Q: What does r²SCAN give for LaNiCu4 (space group P-6m2)?
A: The magnetic moment per atom is 0.0 μB per atom.